Q: What does SevenNet-l3i5 (machine-learned potential) give for PuIn2 in P6/mmm (remark: not the ground state)?
A: The bulk modulus is 263 GPa.

Task: estimate the PET-OMat-S (machine-learned potential) result for InGeP in R3m.
Answer: bulk modulus 32 GPa

Task: estimate the Stillinger-Weber (force field) result for Cd2Zn8Se3STe6 in Pm.
Answer: bulk modulus 66 GPa

Task: estimate the HISS result for HgAt2 in I-42d.
Answer: bulk modulus 6 GPa